Calculated properties

Sn in place of one Ru atom 0.2 Å below the Ru/Si-terminated CsCl-type RuSi(110) surface, Sn relaxes off the site; rev-vdW-DF2; vertical position of Sn above the clean surface's outermost atoms: 1.65 Å; shift of Sn from its lattice site: 1.96 Å; Sn–Ru nearest-neighbour distance: 2.81 Å; Sn–Si nearest-neighbour distance: 2.86 Å; AIM atomic charge q_Sn: 0.44 e; max. host atom displacement: 0.18 Å
C (space group Fd-3m), F on C's site, charge -1, spin 1, about C3v symmetry, nucleus: C with 4 C at 1.54 to 1.56 Å, 2.56 Å from the atom with the most spin, mean of 6 alike; r2SCAN on HSE06 geometries; integrated spin magnetization in the atom's Voronoi volume: 0.007 electrons
Pca2₁ ZrO2 with 6.25% Ge on the cation sites, (111) layer strained biaxially by +2%, random alloy modelled by a single Zr30Ge2O64 SQS, no domain walls, long axis as 1 and polarization direction as 3, fluorite taken as the nonpolar reference; DFT (LDA) (remark: not checked against measurements); elastic constant C11: 292 GPa; elastic constant C22: 364 GPa; elastic constant C33: 375 GPa; elastic constant C23: 128 GPa; elastic constant C13: 95 GPa; elastic constant C12: 114 GPa
bare Mo(110) facet, reaction N2H4 → NH2* + NH2* (dissociative adsorption), 1.12 nm² slab cell; transition-state theory on rev-vdW-DF2//r2SCAN+rVV10 (remark: r2SCAN+rVV10 missed its lab check on barriers); base-10 logarithm of the rate constant (s⁻¹) at 100 °C, with the adsorbed state as the initial state: 10.8; base-10 logarithm of the rate constant (s⁻¹) at 200 °C, with the adsorbed state as the initial state: 11.4; base-10 logarithm of the rate constant (s⁻¹) at 300 °C, with the adsorbed state as the initial state: 11.8; base-10 logarithm of the rate constant (s⁻¹) at 400 °C, with the adsorbed state as the initial state: 12.1
Ti(NH2)Cl4* → Ti(HCl)(NH)Cl3* on N/Ti-terminated TiN(100); optB88-vdW//rev-vdW-DF2 (remark: the same calculation in rev-vdW-DF2 missed its lab check); intrinsic activation energy of the surface step, from the adsorbed reactant: 1.39 eV
β-Si3N4(0001) surface terminated with 6.0 NH2 and 6.0 NH per nm², band of the bend of NH bonded to two Si (3 modes per cell) at the reacting site before the step N-H* + Hf(OMe)4 → N-Hf(OMe)3* + MeOH, lateral cell size 1.5 nm²; DFT (PBEsol) (remark: not checked against measurements; rough, from few k-points); IR band intensity per simulation cell (sum over both field directions parallel to the surface): 640 km/mol
elemental ruthenium (space group P63/mmc), pure shear stress on the (10-10) plane in the [-12-10] direction; DFT (r2SCAN); bond length d of the most stretched Ru–Ru pair at a shear strain of 0%: 2.704 Å; bond length d of the most stretched Ru–Ru pair at a shear strain of 1.4%: 2.721 Å; bond length d of the most stretched Ru–Ru pair at a shear strain of 3.5%: 2.749 Å; bond length d of the most stretched Ru–Ru pair at a shear strain of 7%: 2.800 Å; bond length d of the most stretched Ru–Ru pair at a shear strain of 10.5%: 2.858 Å
ligand substitution reaction [In(H2O)6]³⁺ + NH3 → [In(NH3)(H2O)5]³⁺ + H2O in water; ωB97M-V/SMD//B3LYP-D4 with no outer waters (remark: this method missed its lab check; the method's mean absolute error on like measurements is 8.1 log units); binding constant expressed as log10 K at 25 °C: 8.8; standard molar Gibbs energy of reaction at 25 °C: -50.1 kJ/mol
CuSe (space group Cmcm), r2SCAN structure, axes a < b < c; hybrid DFT (HSE06); ballistic-limit conductance per cross-sectional area, current crossing the (111) plane: 0.378 ×10¹⁵ S/m²
first intermediate in the aqueous cleavage of the Si-Si bond of SiH(OSiH3)2-SiH3 (a cluster model of silicon's native oxide) by water, 3 further explicit waters, in pure water, associative path; at this point: adduct; B3LYP-D4/C-PCM; Si–Si distance to the leaving group: 2.351 Å
amorphous In-Ga-Zn-O (In:Ga:Zn = 1:3:2), O atom (bonded to 2 In and 1 Ga; 3.83 Å from the defect) at an O vacancy holding one H (charge +1; as H on metal; the missing O was bonded to 1 In, 1 Ga and 1 Zn; nearest metals Zn at 1.8 Å, In at 2.2 Å, Ga at 2.7 Å, Zn at 3.3 Å and Zn at 3.7 Å); DFT (r2SCAN) (remark: not checked against measurements; a learned potential made the glass; without the cell's charged background, about 0.2 eV higher per unit of positive charge; with the core hole its sign may differ); initial-state chemical shift of the O 1s binding energy from its mean in the defect-free film: -0.13 eV; initial-state O 1s core-level shift (CLS) from the same atom's binding energy in the pristine structure: 0.13 eV
the reaction CHCCHCCH* → CHCCH* + CHC* on Si-terminated PtSi(011) (axes b < a < c); RPBE//rev-vdW-DF2 (remark: a much lower path may exist); intrinsic activation energy of the surface step, from the adsorbed reactant: 2.09 eV
nitrided SiO2/Si(001), N atom (bonded to 2 Si at 1.62 to 1.63 Å with an angle of 130°; 0.0 Å from the defect's centre; 1.8 Å into the amorphous SiO2 from the interface) at an N dangling bond (backed by two Si) (charge -1; 1.8 Å into the amorphous SiO2 from the interface) in a stack; PBEsol ΔSCF on HSE06 geometries (remark: atoms' shifts narrowly missed their lab check; one small model of the interface); N 1s chemical shift relative to the same atom in the absence of the defect: -3.19 eV; initial-state term of ΔE_B(N 1s) relative to the same atom in the defect-free model: -2.58 eV; N 1s ΔBE, final-state part (with defect minus without, same atom): -0.61 eV
diamond cubic elemental silicon, substitutional Rh impurity (Rh_Si), net charge +1 e; DFT (PBEsol) (remark: from a small supercell, whose images affect the defect strongly); Rh–Si interatomic distance (4 closest Si neighbours): 2.32 Å; longitudinal force constant Φ_L(Rh–Si) for the 4 Si atoms nearest to Rh: 8.4 eV/Å²
LiAg2Ge (space group Fm-3m); DFT (PBEsol) (remark: not checked against measurements); electron-phonon coupling constant λ: 0.440; λ_tr: 0.439; logarithmic mean phonon energy, ω_log: 9.10 meV
gaseous MoCl2(OMe)⁺, triplet, cation of: dichloro(methoxo)molybdenum; ωB97X-D3(BJ); zero-point energy: 1.212 eV; lowest harmonic frequency: 38 cm-1; highest harmonic frequency: 3218 cm-1
baddeleyite (zirconium(IV) oxide), Li replacing Zr (Li_Zr), net spin moment: 1 μB for charge -2, 0 μB for charge -3; DFT (r2SCAN) (remark: one charge is never the lowest (negative U); such barriers missed their lab check, and real ones can be far lower); classical barrier to electron trapping by the defect in charge state -2, from configuration-coordinate curves: 1.03 eV
an extra In atom in amorphous Al3O3N, mean over cells' lowest sites; DFT (r2SCAN) (remark: not checked against measurements; a learned potential made the glass; charge or spin leaves the guest in some cells); trap level E_t − E_v (+/0): 3.64 eV
gas-phase dissociative ionization e⁻ + GeMeF2 → GeMeF⁺ + F + 2 e⁻; B2GP-PLYP-D3(BJ)//ωB97X-D3(BJ) (remark: not checked against measurements); thermodynamic threshold (T = 0 K): 12.86 eV
H-terminated Si0.5Ge0.5(100)-(2×1) with one H per dimer atom, etch step (*Ge)2(*SiH)Ge(OH) + H2O(g) → (*Ge)(*SiH)Ge(OH)2 + *GeH (H2O breaking the Ge-Ge back bond), periodic slab with a lateral area of 1.22 nm²; r2SCAN+rVV10 (remark: one random arrangement of the alloy); Ge-O distance at the transition state (a bond that the reaction forms): 1.93 Å; Ge-H distance at the transition state (a bond that the reaction forms): 1.82 Å; oxygen–hydrogen separation in the transition state for the bond that breaks: 1.20 Å; scissile Ge–Ge bond length in the transition-state geometry: 3.42 Å; lower limit for the imaginary reaction-coordinate frequency of the activated complex: 755 cm-1
La3TlC (space group Pm-3m), after r2SCAN structural relaxation; PBEsol + Boltzmann transport with a constant mean free path (remark: the same calculation in r2SCAN missed its lab check); normal Hall coefficient at 295 K (low field, negative for n-type conduction): 4.97 ×10⁻¹⁰ m³/C
AlN(10-10) with one NH2 adsorbed at each top-layer Al site and one H at each top-layer N site; r2SCAN ΔSCF on r2SCAN+rVV10 geometries (remark: its lab check passed, but had no case like this); N 1s core ionization energy at an interior site around 6 Å deep (from the vacuum level, calibrated to one experimental peak): 400.87 eV
the gas-phase reaction Al(CH2SiMe3)Cl2 → AlCl2 + CH2SiMe3; a collision-limit estimate on r2SCAN-D4//PBE0-D3(BJ) (remark: not checked against measurements); upper-bound log10 k(p→∞) at 200 °C, with k in s⁻¹: -16.6; upper-bound log10 k(p→∞) at 300 °C, with k in s⁻¹: -10.2; upper-bound log10 k(p→∞) at 400 °C, with k in s⁻¹: -5.7
a-Ga2O3, Ga atom (bonded to 5 O; 2.76 Å from the defect) at interstitial H (charge -1; as a hydroxyl; nearest metals Ga at 2.4 Å, Ga at 2.7 Å, Ga at 2.8 Å, Ga at 2.9 Å and Ga at 3.1 Å); DFT (r2SCAN) (remark: not checked against measurements; a learned potential made the glass; metals trap two of the electrons, and in HSE06 such forms are almost never as stable as charge +1; without the cell's charged background, about 0.2 eV higher per unit of positive charge; with the core hole its sign may differ); initial-state chemical shift of the Ga 1s binding energy from its mean in the defect-free film: -0.12 eV; initial-state Ga 1s core-level shift (CLS) from the same atom's binding energy in the pristine structure: 0.12 eV